compound; space group; system; functional; remark; result
bare W(110); -; "I atom (bonded to 3 W of the surface; one of 4 alike) of reacted SiI4 (split into Si (on W) and 4 × I (on W)), coverage 0.88 per nm²"; RPBE ΔSCF on r2SCAN+rVV10 geometries; "its lab check passed, but had no case like this; other products may be lower"; core-level I 3d5/2 binding energy (from the Fermi level, calibrated to one measured line) 620.17 eV
dissociation of adsorbed SiH₂I₂ into SiH₂I* and I* on the Ru/Si-terminated (110) surface of CsCl-type RuSi at a F precoverage of 12.3 nm⁻²; -; 0.97 nm² of surface per periodic cell; RPBE//rev-vdW-DF2; "the layer has a lower arrangement that the search missed; the surface itself rearranges; counts from the reactant's rearranged layer; the top may be too high, as its layer is in a higher form than the reactant's; may include a further rebuilding of the surface; only an estimate, as no saddle converged; it binds differently on the clean surface; the clean surface's value is doubtful; further bonds break past the saddle"; energy of the transition state less that on the clean surface, both relative to the gas 3.26 eV
GaSb (F-43m) with 6.25% of the Ga atoms replaced by Be (1.1×10²¹ cm⁻³); -; neutral dopants in a periodic supercell, lattice constants fixed at the undoped r2SCAN+rVV10 values, without SOC; LAK on r2SCAN geometries; not checked against measurements; "energy of the conduction valley at L relative to the band edge (undoped host) 0.132 eV; change on doping in the energy of the conduction valley at L relative to the band edge -0.059 eV; energy of the conduction valley at 0.81 of the way from Γ to X relative to the band edge (undoped host) 0.467 eV; change on doping in the energy of the conduction valley at 0.81 of the way from Γ to X relative to the band edge -0.087 eV"
reaction Ni(CO)₄* → Ni(CO)₃* + CO* on Si-terminated NiSi₂(111) whose surface already holds 2.6 N(CH₃)₂ per nm²; -; 1.15 nm² of surface per periodic cell; optB88-vdW//rev-vdW-DF2; "the same calculation in rev-vdW-DF2 missed its lab check on clean surfaces' barriers; an adsorbed state may be short-lived"; activation barrier from the adsorbed reactant 1.09 eV
water attack on cluster-modeled Y₂O₃ (Y(OH)F(H₂O)-OY(OH)₂(H₂O)) with Y-O bond rupture in aqueous solution; -; +3 explicit H2O, pure H2O, hydrolysis; r2SCAN-D4/SMD//B3LYP-D4; "this method missed its lab check; the metal has fewer neighbors than in many solids, so may react far more easily than its film; the metal may hold too few waters; ωB97M-V's barriers on metals are below measured ones; forms with a further bridge, which can be much lower, were left out"; "Gibbs energy barrier at 25 °C (largest rise from the reactants or any minimum reached first) 28.7 kJ/mol; log10 of the Eyring rate per bond in s⁻¹ (25 °C, in pure water) 7.8"
a-In-Zn-O (cation ratio In:Zn = 1:5); -; Zn atom (bonded to 4 O at 1.98 to 2.07 Å), sample 6, generated by quenching, no defect introduced; HSE06 on r2SCAN geometries; "such values missed their lab check; a learned potential made the glass"; quadrupole coupling C_Q of ⁶⁷Zn 20.2 MHz
titanium disilicide (TiSi₂); #63; isolated 4.28 nm thick (010) slab, atomic layers: 31, termination: Si on Ti (both surfaces), as-cut outer layer spacing: 1.99 Å, temperature: 300 K, current direction: [100], projection: atomic spheres; r²SCAN; -; "share of the ballistic conductance (layer 19 from the top, Si) 0.5 %; share of the ballistic conductance (layer 20 from the top, Ti) 5.6 %; share of the ballistic conductance (layer 21 from the top, Si) 1.1 %; share of the ballistic conductance (layer 22 from the top, Ti) 5.3 %; share of the ballistic conductance (layer 23 from the top, Si) 0.5 %; share of the ballistic conductance (layer 24 from the top, Si) 0.5 %"
MgSiO₃ glass; -; one N2 molecule, most stable site in a single supercell, center 2.58 Å from the nearest unperturbed host atom, shortest guest–host distance d(N–Mg) = 2.44 Å, static; r2SCAN+rVV10; a learned potential made the glass; "harmonic wavenumber of the guest with the glass held still (highest mode) 2490 cm-1; harmonic wavenumber of the guest with the glass held still (2nd highest mode) 290 cm-1; harmonic wavenumber of the guest with the glass held still (3rd highest mode) 210 cm-1; harmonic wavenumber of the guest with the glass held still (4th highest mode) 180 cm-1; harmonic wavenumber of the guest with the glass held still (5th highest mode) 110 cm-1; harmonic wavenumber of the guest with the glass held still (6th highest mode) 80 cm-1"
the reaction MoH2Cp2* → MoH2(cyclo[CCHCHCHCH])(Cp)* + H* on Mo(321) precovered with 10.8 NH per nm²; -; 1.67 nm² cell; rev-vdW-DF2; this method missed its lab check on clean surfaces' barriers; energy of the transition state relative to the gas-phase reactant 0.46 eV
ZB gallium arsenide; -; Zr_{Ga} center, charge 0, spin 1/2, about D2 symmetry, nucleus: Zr with 4 As at 2.61 Å, part of the defect and with the most spin; DD-PBE0 on HSE06 geometries; "hardly checked against measurements for such a metal; the orbital term is left out, and may be large; the isotropic part lacks core polarization"; axial ⁹¹Zr hyperfine coupling b (A∥ = a + 2b) 15.5 MHz
gas-phase dissociation CoCp(CO)(py) → Co(CO)(py) + Cp; -; py: pyridine; PBE0-D3(BJ)//ωB97X-D3(BJ); "not checked against measurements; a ground state's spin is unsure"; bond dissociation energy at 0 K 2.81 eV
amorphous Ga-Zn oxide (Ga:Zn = 2:1); -; "O atom (bonded to 3 Ga; 3.21 Å from the defect) at interstitial H (charge -1; as a hydroxyl; nearest metals Ga at 2.4 Å, Ga at 2.4 Å, Ga at 2.7 Å, Zn at 2.8 Å and Ga at 3.1 Å)"; r²SCAN; "such values missed their lab check; a learned potential made the glass; metals trap two of the electrons; includes a lasting rearrangement of the glass"; "quadrupole coupling C_Q of ¹⁷O 5.62 MHz; field-gradient asymmetry η 0.34"
rutile SnO2; P42/mnm; Ag on Sn's site, net spin 1 μB at charge 0 and 2 μB at charge -1; r²SCAN; such energies were too low in their lab check; "vertical emission energy if radiative (electron capture at charge 0) 0.14 eV; vertical photoionization energy (electron release from charge -1) 1.56 eV; vertical emission energy if radiative (hole capture at charge -1) 0.22 eV; vertical photoionization energy (hole release from charge 0) 1.64 eV"
amorphous phase of In-Ga-Zn-O with 1:3:6 cation stoichiometry; -; "Zn atom (bonded to 4 O; to 5 O without the defect; 3.78 Å from the defect) at an O vacancy with one H 4.0 Å away (charge -1; as H on metal; the missing O was bonded to 2 Ga and 2 Zn; the metals nearest to the vacant site are Ga at 1.3 Å, Zn at 1.8 Å, Zn at 2.0 Å, Zn at 3.1 Å and Ga at 3.6 Å)"; r²SCAN; "such values missed their lab check; a learned potential made the glass; metals trap two of the electrons, and in HSE06 such forms are almost never as stable as charge +1; includes a lasting rearrangement of the glass"; "quadrupole coupling C_Q of ⁶⁷Zn -13.4 MHz; field-gradient asymmetry η 0.55"
3C-SiC; F-43m; C on Si's site next to C on Si's site, 3C polytype, charge +1, spin 1/2, about Cs symmetry, nucleus: C with 3 C at 1.52 to 1.53 Å, part of the defect, 2.69 Å from the atom with the most spin; r2SCAN on HSE06 geometries; -; net spin on the atom (in its Voronoi cell) -0.016 electrons
a-In-Zn-O (cation ratio In:Zn = 5:1); -; "Zn atom (bonded to 5 O; 3.79 Å from the defect) at an O vacancy (charge +2; the missing O was bonded to 4 In; nearest metals In at 2.3 Å, In at 2.7 Å, In at 2.7 Å, In at 2.9 Å and In at 3.5 Å)"; r²SCAN; "not checked against measurements; a learned potential made the glass; includes a lasting rearrangement of the glass; without the cell's charged background, about 0.2 eV higher per unit of positive charge; with the core hole its sign may differ"; "initial-state Zn 1s binding-energy shift (relative to its element's mean in the defect-free film) 0.08 eV; initial-state Zn 1s binding-energy shift (relative to the same atom without the defect) -0.16 eV"